Calculated properties

trigonal V2W3CN4 (P3m1); DFT-PBEsol; enthalpy of formation: -0.75 eV/atom
orthorhombic B2NP (Pmc2_1), biaxially strained by -3.6% in the (100) plane; PET-OMAD-S (machine-learned potential); average volume per atom: 8.1 A^3/atom
tetragonal Zn2PBr (I-42d), -0.5% [001] uniaxial strain; DFT (r2SCAN); length of lattice vector a: 5.719 angstrom; cell parameter along the c axis: 11.45 angstrom; mass per unit volume: 4.285 g/cm^3; mean nearest-neighbor separation: 2.386 angstrom; shortest P–neighbor distance in the first coordination shell: 2.273 angstrom; maximum distance from P to its first-shell neighbors: 2.273 angstrom
PbZn3Se2STe (Cm); SCAN (remark: doubtful: it includes the strain energy of another functional's geometry); enthalpy of formation: -0.56 eV/atom
tetragonal ReAlSn (P4/nmm); DFT-PBEsol; K_0: 166 GPa
hexagonal tricobalt nitride, -0.75% [0001] uniaxial strain; rMGGAC; theoretical E_g: 0.00 eV
monoclinic InAl3N3P (Pm); hybrid DFT (HSE06); theoretical smallest direct gap: 0.751 eV
orthorhombic ordered Sc0.75In0.25N (Pmmm); PET-OMAD-S (machine-learned potential) (remark: without LO-TO splitting); ω_max(Γ): 593 cm⁻¹